DFT results

[DFT-r2SCAN] orthorhombic Ga6Ru5Sc (Immm, No. 71): Sc 3d contribution to N(EF) in states per eV per Sc atom = 0.76, Ru 4d contribution to N(EF) in states per eV per Ru atom = 0.61, Ga 4s contribution to N(EF) in states per eV per Ga atom = 0.030, Ga 4p contribution to N(EF) in states per eV per Ga atom = 0.14
[DFT-r2SCAN] cubic PtSi2 (Fm-3m, No. 225) (remark: metallic, and in good metals electrons carry most of the heat): electronic thermal conductivity from the Wiedemann–Franz law at room temperature = 34 W/(m·K), K/μ = 7.55, longitudinal elastic wave velocity (vl) = 4.77 km s⁻¹, transverse speed of sound = 1.60 km s⁻¹, Debye velocity = 1.82 km s⁻¹, T_Debye = 215 K, minimum phonon thermal conductivity = 0.70 W/(m·K)